Within a calculation of effective masses (r²SCAN on HSE06's structure, without spin-orbit coupling), NbSiO4 [Pmmn] (remark: or more) is found to have a maximum eigenvalue of the hole effective-mass tensor of 50 m₀.
Within r2SCAN, CuGa3P2Se2 [P-4m2] is found to have a maximum eigenvalue of the hole effective-mass tensor of 1.22 m₀, an energy separation between the highest and second-highest valence bands at the VBM k-point of 0.00 eV, a smallest energy separation to the next band among states near the valence band maximum of 0.00 eV and a magnitude of the exchange splitting of the valence band edge of 0.00 eV.
Cd4TeS3 [R3m] was studied in a calculation of effective masses (r²SCAN on HSE06's structure, without spin-orbit coupling) (remark: or more), where its maximum eigenvalue of the hole effective-mass tensor equals 50 m₀.
Within r2SCAN, irarsite (IrAsS) [P2_13] is found to have a maximum eigenvalue of the hole effective-mass tensor of 0.63 m₀, an energy separation between the highest and second-highest valence bands at the VBM k-point of 0.21 eV, a smallest energy separation to the next band among states near the valence band maximum of 0.00 eV and a magnitude of the exchange splitting of the valence band edge of 0.00 eV.
Bi3W2SbO12 [P1] was studied in r2SCAN, where its maximum eigenvalue of the hole effective-mass tensor equals 18.97 m₀, its energy separation between the highest and second-highest valence bands at the VBM k-point equals 0.69 eV, its smallest energy separation to the next band among states near the valence band maximum equals 0.61 eV and its magnitude of the exchange splitting of the valence band edge equals 0.00 eV.
RbCO2N3 [Pm] was studied in a calculation of effective masses (r²SCAN on HSE06's structure, without spin-orbit coupling) (remark: or more), where its maximum eigenvalue of the hole effective-mass tensor equals 50 m₀.
Zn2Sn3O8 [P4_332] was studied in r2SCAN, where its maximum eigenvalue of the hole effective-mass tensor equals 5.66 m₀, its energy separation between the highest and second-highest valence bands at the VBM k-point equals 0.02 eV, its smallest energy separation to the next band among states near the valence band maximum equals 0.00 eV and its magnitude of the exchange splitting of the valence band edge equals 0.00 eV.
AgZnInSe3 [C222_1] was studied in r²SCAN+rVV10, where its maximum eigenvalue of the hole effective-mass tensor equals 0.86 m₀, its energy separation between the highest and second-highest valence bands at the VBM k-point equals 0.10 eV, its smallest energy separation to the next band among states near the valence band maximum equals 0.01 eV and its magnitude of the exchange splitting of the valence band edge equals 0.00 eV.
In2SnTe [I-42d] was studied in r2SCAN, where its maximum eigenvalue of the hole effective-mass tensor equals 0.48 m₀, its energy separation between the highest and second-highest valence bands at the VBM k-point equals 0.03 eV, its smallest energy separation to the next band among states near the valence band maximum equals 0.00 eV, its magnitude of the exchange splitting of the valence band edge equals 0.00 eV and its max(me*, mh*) over all directions equals 0.481 m₀.
Ga2Se5 [C2/c] was studied in a calculation of effective masses (r²SCAN on HSE06+D3's structure, without spin-orbit coupling) (remark: or more), where its maximum eigenvalue of the hole effective-mass tensor equals 50 m₀.
Within r²SCAN+rVV10, Ag2CdSnSeS3 [Cm] is found to have a maximum eigenvalue of the hole effective-mass tensor of 3.13 m₀, an energy separation between the highest and second-highest valence bands at the VBM k-point of 0.06 eV, a smallest energy separation to the next band among states near the valence band maximum of 0.01 eV and a magnitude of the exchange splitting of the valence band edge of 0.00 eV.